Simulation summary

r2SCAN + spin-orbit coupling gives holes in Y2S3 (Pnma) (remark: The undoped crystal's own electrons and holes change the coefficient by 10 μV/K or more up to 10¹⁸ per cm³ at 900 K, and the second set's often at heavier doping and lower temperature too. Those values hang on the gap, and on giving electrons and holes the same relaxation time. r2SCAN usually makes a gap too narrow. HSE06 gives these bands a gap of 1.44 eV) a Seebeck coefficient at 900 K (doping 1e+18 per cm³) of 557 μV/K, a Seebeck coefficient at 900 K (doping 1e+19 per cm³) of 465 μV/K, a Seebeck coefficient at 900 K (doping 1e+20 per cm³) of 273 μV/K and a Seebeck coefficient at 900 K (doping 1e+21 per cm³) of 110 μV/K. r2SCAN + spin-orbit coupling gives conduction electrons in intermetallic DyCu4In (F-43m, no. 216) (remark: The undoped crystal's own electrons and holes change the coefficient by 10 μV/K or more up to 10²⁰ per cm³ at 300 K, up to 10²⁰ at 600 K and up to 10²⁰ at 900 K, and the second set's often at heavier doping and lower temperature too. Those values, of which some even have their sign reversed, hang on the overlap, and on giving electrons and holes the same relaxation time. r2SCAN can close a real gap. In the DFT code and without spin-orbit coupling, HSE06 gives these bands no gap) a Seebeck coefficient at 900 K (doping 1e+18 per cm³) of 10 μV/K, a Seebeck coefficient at 900 K (doping 1e+19 per cm³) of 7 μV/K, a Seebeck coefficient at 900 K (doping 1e+20 per cm³) of -15 μV/K and a Seebeck coefficient at 900 K (doping 1e+21 per cm³) of -74 μV/K. r2SCAN + spin-orbit coupling predicts that holes in intermetallic Li2MgPb (Fm-3m, no. 225) (remark: The undoped crystal's own electrons and holes change the coefficient by 10 μV/K or more up to 10²¹ per cm³ at 300 K, up to 10²¹ at 600 K and up to 10²¹ at 900 K, and the second set's often at heavier doping and lower temperature too. Those values hang on the overlap, and on giving electrons and holes the same relaxation time. r2SCAN can close a real gap. HSE06 gives these bands no gap) has a Seebeck coefficient at 900 K (doping 1e+18 per cm³) of 4 μV/K, a Seebeck coefficient at 900 K (doping 1e+19 per cm³) of 4 μV/K, a Seebeck coefficient at 900 K (doping 1e+20 per cm³) of 4 μV/K and a Seebeck coefficient at 900 K (doping 1e+21 per cm³) of 4 μV/K. HSE06 + spin-orbit coupling gives conduction electrons in cesium hexafluoroniobate (R-3, no. 148) (remark: The electrons are so heavy that they may hop rather than move in bands, which the calculation assumes) a Seebeck coefficient at 900 K (doping 1e+18 per cm³) of -879 μV/K, a Seebeck coefficient at 900 K (doping 1e+19 per cm³) of -680 μV/K, a Seebeck coefficient at 900 K (doping 1e+20 per cm³) of -482 μV/K and a Seebeck coefficient at 900 K (doping 1e+21 per cm³) of -281 μV/K. r2SCAN + spin-orbit coupling predicts that conduction electrons in strontium zinc fluoride (Sr4Zn3F14) (P-62m, no. 189) has a Seebeck coefficient at 900 K (doping 1e+18 per cm³) of -566 μV/K, a Seebeck coefficient at 900 K (doping 1e+19 per cm³) of -369 μV/K and a Seebeck coefficient at 900 K (doping 1e+20 per cm³) of -182 μV/K. HSE06 + spin-orbit coupling predicts that holes in NaCuTiS3 (Pnma) has a Seebeck coefficient at 900 K (doping 1e+18 per cm³) of 384 μV/K, a Seebeck coefficient at 900 K (doping 1e+19 per cm³) of 464 μV/K, a Seebeck coefficient at 900 K (doping 1e+20 per cm³) of 274 μV/K and a Seebeck coefficient at 900 K (doping 1e+21 per cm³) of 99 μV/K. r2SCAN + spin-orbit coupling predicts that conduction electrons in ordered Ba0.5Sr0.5As (P-62m, no. 189) (remark: The undoped crystal's own electrons and holes change the coefficient by 10 μV/K or more up to 10¹⁸ per cm³ at 600 K and up to 10¹⁹ at 900 K, and the second set's often at heavier doping and lower temperature too. Those values hang on the gap, and on giving electrons and holes the same relaxation time. r2SCAN usually makes a gap too narrow. HSE06 gives these bands a gap of 0.82 eV) has a Seebeck coefficient at 900 K (doping 1e+18 per cm³) of -318 μV/K, a Seebeck coefficient at 900 K (doping 1e+19 per cm³) of -406 μV/K, a Seebeck coefficient at 900 K (doping 1e+20 per cm³) of -281 μV/K and a Seebeck coefficient at 900 K (doping 1e+21 per cm³) of -103 μV/K. HSE06 + spin-orbit coupling gives conduction electrons in barium magnesium sulfide (Ba2MgS3) (Pnma, no. 62) a Seebeck coefficient at 900 K (doping 1e+18 per cm³) of -544 μV/K, a Seebeck coefficient at 900 K (doping 1e+19 per cm³) of -347 μV/K and a Seebeck coefficient at 900 K (doping 1e+20 per cm³) of -163 μV/K. HSE06 + spin-orbit coupling gives holes in hexagonal rubidium zinc fluoride (P6_3/mmc, no. 194) (remark: The holes are so heavy that they may hop rather than move in bands, which the calculation assumes) a Seebeck coefficient at 900 K (doping 1e+18 per cm³) of 854 μV/K, a Seebeck coefficient at 900 K (doping 1e+19 per cm³) of 656 μV/K, a Seebeck coefficient at 900 K (doping 1e+20 per cm³) of 457 μV/K and a Seebeck coefficient at 900 K (doping 1e+21 per cm³) of 256 μV/K. HSE06 + spin-orbit coupling predicts that holes in CrB-type VB (Cmcm) has a Seebeck coefficient at 900 K (doping 1e+18 per cm³) of -40 μV/K, a Seebeck coefficient at 900 K (doping 1e+19 per cm³) of -40 μV/K, a Seebeck coefficient at 900 K (doping 1e+20 per cm³) of -40 μV/K and a Seebeck coefficient at 900 K (doping 1e+21 per cm³) of -39 μV/K. r2SCAN + spin-orbit coupling predicts that holes in silver magnesium tin telluride (Ag2MgSnTe4) (I-4, no. 82) (remark: The undoped crystal's own electrons and holes change the coefficient by 10 μV/K or more up to 10¹⁸ per cm³ at 600 K and up to 10¹⁹ at 900 K, and the second set's often at heavier doping and lower temperature too. Those values, of which some even have their sign reversed, hang on the gap, and on giving electrons and holes the same relaxation time. r2SCAN usually makes a gap too narrow. HSE06 gives these bands a gap of 0.89 eV) has a Seebeck coefficient at 900 K (doping 1e+18 per cm³) of -16 μV/K, a Seebeck coefficient at 900 K (doping 1e+19 per cm³) of 354 μV/K, a Seebeck coefficient at 900 K (doping 1e+20 per cm³) of 250 μV/K and a Seebeck coefficient at 900 K (doping 1e+21 per cm³) of 105 μV/K. r2SCAN + spin-orbit coupling gives electrons in RbPO2F2 (Pnma) a Seebeck coefficient at 900 K (doping 1e+18 per cm³) of -557 μV/K, a Seebeck coefficient at 900 K (doping 1e+19 per cm³) of -360 μV/K and a Seebeck coefficient at 900 K (doping 1e+20 per cm³) of -175 μV/K.